{"formula": "SrHf(BO3)2", "sg": "P-31c", "xc": "G0W0 from r2SCAN", "calculated E_g^G₀W₀ [eV]": 8.22}
{"formula": "HfNi2Si2", "sg": "I4/mmm", "xc": "r2SCAN", "K_0 [GPa]": 190}
{"formula": "Ti2Te3", "sg": "R-3", "case": "(2-1-16) surface", "xc": "r2SCAN", "remark": "on (2−1−16), next to Ti", "E_ads(dissociated H2, adjacent fragments, r2SCAN) [eV]": 0.55}
{"formula": "brizziite (NaSbO3)", "case": "ISPIN = 1", "xc": "r2SCAN", "ΔE_f [eV atom⁻¹]": -1.79}
{"formula": "YTa3C4", "sg": "R-3m", "xc": "PBEsol", "elastic shear modulus [GPa]": 200, "Young's modulus of elasticity [GPa]": 484}
{"formula": "CsBe2Al7V2O18", "sg": "R-3m", "xc": "r2SCAN", "volume [Å^3/atom]": 11.1}
{"formula": "MgZnBe2Se4", "sg": "Pc", "xc": "r2SCAN", "volume [Å^3/atom]": 20.6}
{"formula": "NaNi2CoO4", "sg": "Cmmm", "xc": "r2SCAN+U+rVV10", "volume [Å^3/atom]": 9.1}
{"formula": "SrAg2GeS4(111) slab", "sg": "Ama2", "xc": "r2SCAN+rVV10", "remark": "perhaps lowered by a distortion", "surface energy σ [J/m^2]": 0.63}
{"formula": "ThHfZrN4", "sg": "Cmc21", "xc": "r2SCAN", "volume [Å^3/atom]": 13.4}
{"formula": "TaO(AsO4)", "sg": "Cmc2_1", "xc": "r2SCAN", "total magnetic moment per atom [μB/atom]": 0.00}
{"formula": "Hf3Pt3CuInSn2", "sg": "Imm2", "case": "(132) surface", "xc": "r2SCAN", "surface energy σ [J/m^2]": 1.74}
{"formula": "Ni3Au6In17Ga", "sg": "P31m", "xc": "r2SCAN", "density ρ [g/cm³]": 9.48, "decomposition energy (negative if stable) [meV/atom]": 18, "atomization energy per atom [eV atom⁻¹]": 3.15, "N(E_F) [per eV per atom]": 0.34}
{"formula": "InTe", "sg": "P-6m2", "xc": "r2SCAN+rVV10", "total magnetic moment per atom [μB/atom]": 0.00}
{"formula": "TeO2F2", "sg": "P2_1/c", "xc": "r2SCAN", "total magnetic moment per atom [μB/atom]": 0.00}
{"formula": "ZnZr6N3", "sg": "P2_1/m", "xc": "r2SCAN", "volume [Å^3/atom]": 16.0}
{"formula": "In2TeS4", "sg": "I4/m", "case": "point defect Sn_{In}", "xc": "the study of a defect in HSE06 (with r2SCAN+rVV10's lattice and size correction)", "HSE06 defect acceptor level above the VBM [eV]": 1.58, "deepest defect energy level above the VBM or below the CBM, whichever is closer (DFT-HSE06) [eV]": 0.86, "dopant donor ionisation energy from the conduction-band edge calculated with HSE06 [eV]": 0.86}
{"formula": "Cd6Te5S", "sg": "P3m1", "case": "point defect V_{Cd}^{0}", "xc": "r2SCAN+rVV10", "net magnetic moment of the vacancy supercell relative to the pristine supercell [μ_B]": 0.00}
{"formula": "VPo2", "sg": "C2/m", "xc": "r2SCAN+rVV10", "total magnetic moment per atom [μB/atom]": 0.00}
{"formula": "YAg4Sc3S8", "sg": "P3m1", "xc": "r2SCAN", "ΔE_f [eV atom⁻¹]": -1.45}
{"formula": "alpha-GaAsO4", "xc": "r2SCAN+rVV10", "density ρ [g/cm³]": 4.34, "decomposition energy (negative if stable) [meV/atom]": 20, "atomization energy per atom [eV atom⁻¹]": 4.60, "measured": "density 4.2 g/cm³ (hexagonal)"}
{"formula": "BiSe", "sg": "Cmcm", "xc": "r2SCAN+rVV10", "calculated band gap [eV]": 0.00}
{"formula": "ZrCoAl2", "sg": "Cmcm", "xc": "r2SCAN", "total magnetic moment per atom [μB/atom]": 0.00}
{"formula": "Co3GeAs2", "sg": "Pnma", "xc": "r2SCAN", "K_0 [GPa]": 173}